First-principles data

1. rhombohedral LaAlO3(10-14) on cubic SrTiO3(110): r²SCAN+rVV10 with HSE06 band edges valence band offset (LaAlO3 relative to SrTiO3) -0.149 eV, conduction band offset (LaAlO3 relative to SrTiO3) 1.76 eV; vs experiment: the interface of SrTiO3 with LaAlO3: valence band offset = 0.35 eV (SrTiO3's edge is the higher, LaAlO3 film grown by molecular beam epitaxy on SrTiO3, core-level photoemission)
2. rutile RuO2(101)/orthorhombic BaCO3(100) stack: r²SCAN+rVV10 with HSE06 band edges (remark: this method failed a lab check: a barrier's change between two metals on one substrate) electron Schottky barrier 3.41 eV, hole Schottky barrier 2.86 eV